Formula	Symmetry	Case	Functional	Remark	Result
Ni$_{6}$Zn$_{5}$Al intermetallic	P2/m, No. 10	(001)-oriented surface, without spin polarization	r2SCAN meta-GGA	-	surface energy γ 1.62 J m-2
Ge1 Te5 Zr4	C2/m, No. 12	-	r2SCAN+rVV10	-	bulk modulus B$_{0}$ 57 GPa
AuCu3-type YbPd$_{3}$	-	-	r2SCAN meta-GGA	-	theoretical density 12.07 g/cm3; cohesive energy E$_{c}$ 4.32 eV per atom; N(E$_{F}$) 1.71 per eV per atom
MgNi$_{3}$Si$_{2}$ (magnesium nickel silicide)	Imma, No. 74	-	r2SCAN meta-GGA	-	enthalpy of formation -0.48 eV per atom
Cr$_{2}$AlB$_{2}$ MAB phase	-	-	r2SCAN meta-GGA	-	solar absorption efficiency of a flat surface 48 %; visible light transmittance of a film 10 nm thick 18.6 %; plasmonic FOM (−Re ε/Im ε) at 555 nm 0.00; reflectance at 555 nm 55 %
CuBe$_{2}$GaTe$_{4}$ (copper beryllium gallium telluride)	I$\bar{4}$2m, No. 121	-	phonons at Γ and the response to a field (r2SCAN+rVV10)	-	static dielectric constant ε$_{s}$ (AMSET input) 10.2; polar phonon effective energy ħω_eff 35 meV
Na2HgSnSe4	I-4	-	r2SCAN meta-GGA	-	shear modulus G 7 GPa; modulus of elasticity 19 GPa
F1 O1 Tm1	P2$_{1}$/c, No. 14	-	r2SCAN meta-GGA	-	shear modulus G 65 GPa; modulus of elasticity 169 GPa
Zn2CoTa2O8	C2/c	-	HSE06 hybrid DFT	-	computed direct gap E$_{g}$^dir 4.42 eV; bandgap calculated with spin–orbit coupling (SOC) 4.28 eV; theoretical density 7.69 g/cm3; energy above the lowest-energy combination of other phases 17 meV atom⁻¹
Hf2BN	Cmcm	-	r2SCAN, from the Fermi surface	-	mean plasma frequency 4.28 eV
Ge2 Se3	R$\bar{3}$m, No. 166	-	r2SCAN meta-GGA	-	atomic volume 22.9 Å3/atom
Gd$_{2}$W$_{4}$O$_{15}$ (gadolinium tungsten oxide)	P2$_{1}$/c, No. 14	-	r2SCAN meta-GGA	-	shear modulus G 28 GPa; modulus of elasticity 71 GPa
weberite-type Y$_{3}$TaO$_{7}$	C222$_{1}$, No. 20	-	HSE06 hybrid DFT	-	phonon thermal conductivity in the direction of highest conductivity at 300 K from HSE06 Boltzmann transport calculations 3.60 W m⁻¹ K⁻¹
Ba1 In2 S2 Te2	Cccm, No. 66	-	r2SCAN meta-GGA	-	computed bandgap 2.06 eV
Fe$_{5}$Co$_{6}$Ga intermetallic	Immm, No. 71	-	r2SCAN meta-GGA	-	bulk modulus B$_{0}$ 203 GPa
BiGa$_{2}$S$_{4}$ (bismuth gallium sulfide)	P4/nnc, No. 126	-	HSE06 hybrid DFT	-	phonon thermal conductivity in the direction of highest conductivity at 300 K from HSE06 Boltzmann transport calculations 6.54 W m⁻¹ K⁻¹
YWN$_{2}$ (yttrium tungsten nitride)	P$\bar{1}$, No. 2	temperature: 300, grain: 20, mass of: N, mass: 56.0	Boltzmann equation in r2SCAN, with N's mass set to 56	-	r²SCAN BTE mode-averaged phonon linewidth normalized by frequency at 300 K with mass substitution on one element 0.64 %; relative coherence contribution to the lattice thermal conductivity at 300 K (BTE, r2SCAN, one element's mass changed) 3.14 %; four-phonon contribution to the total scattering rate of heat-carrying phonons at 300 K with one element's mass modified (BTE, r2SCAN) 2.4 %; Λ$_{50}$ at 300 K (phonon BTE, r2SCAN, mass of one element changed) 41.7 nm
In1 Sb1 Se4	P2/m, No. 10	-	r2SCAN, calibrated	-	¹²¹Sb Mössbauer isomer shift -2.98 mm/s
La$_{3}$Rh$_{4}$P$_{4}$ (lanthanum rhodium phosphide)	Immm, No. 71	-	r2SCAN meta-GGA	-	median-to-maximum ratio of the plasma frequencies along the three principal axes 0.94; solar absorption efficiency of a flat surface 53 %; visible light transmittance of a film 10 nm thick 27 %; plasmonic FOM (−Re ε/Im ε) at 633 nm 0.00; reflectance at 633 nm 49 %; variation of reflectance R with polarisation at 633 nm 5 points
NaSrLaF$_{6}$ (sodium strontium lanthanum fluoride)	P3, No. 143	(10$\bar{1}$2)-oriented surface	r2SCAN meta-GGA	-	surface energy γ 0.73 J m-2
Er5 P4 S1	I4/m, No. 87	-	r2SCAN meta-GGA	4f levels left out	computed bandgap 0.00 eV
Gd$_{5}$Y$_{3}$O$_{12}$ (gadolinium yttrium oxide)	C2, No. 5	-	HSE06, on the structure from r2SCAN, of the electrons alone, at long wavelengths	-	n 1.916; birefringence magnitude 0.003
As1 Pd2 Te1	P$\bar{6}$m2, No. 187	-	G0W0 from r2SCAN	-	excited-electron lifetime at 2 eV from one-shot GW 4.9 fs; mean free path for inelastic scattering of 2 eV electrons at the G0W0 level 2.9 nm; mean free path for inelastic scattering of 5 eV electrons at the G0W0 level 2.4 nm; quasihole lifetime at 2 eV from one-shot GW 7.8 fs; inelastic scattering length of holes at 2 eV in the G0W0 approximation 2.9 nm
BiPt$_{2}$Te$_{3}$ (bismuth platinum telluride)	P3m1, No. 156	-	r2SCAN+rVV10	-	theoretical density 10.76 g/cm3; energy above the lowest-energy combination of other phases 0 meV atom⁻¹; cohesive energy E$_{c}$ 4.11 eV per atom; N(E$_{F}$) 0.268 per eV per atom
HfV$_{2}$Ga$_{4}$ intermetallic	I4/mmm, No. 139	-	r2SCAN meta-GGA	-	enthalpy of formation -0.44 eV per atom
Sn3GeO8	Immm	-	HSE06 hybrid DFT	-	computed direct gap E$_{g}$^dir 2.95 eV
BaSr$_{4}$O$_{5}$ (barium strontium oxide)	C2/m, No. 12	(101)-oriented surface	r2SCAN meta-GGA	-	surface energy γ 0.56 J m-2
CuSb (copper antimonide)	P6$_{3}$/mmc, No. 194	(10$\bar{1}$0)-oriented surface	r2SCAN+rVV10	-	surface energy γ 0.67 J m-2
Nb2Ru3Zn	P-3m1	-	r2SCAN, from the Fermi surface	-	mean plasma frequency 2.38 eV
Er11Ir4Tl9	Cmmm	(120) surface	r2SCAN meta-GGA	-	surface energy γ 1.12 J m-2
Ba$_{5}$YO$_{6}$ (barium yttrium oxide)	C2/m, No. 12	(001)-oriented surface	r2SCAN+rVV10	-	surface energy γ 0.61 J m-2
PrMoN2	Pnma	-	r2SCAN meta-GGA	-	atomic volume 13.5 Å3/atom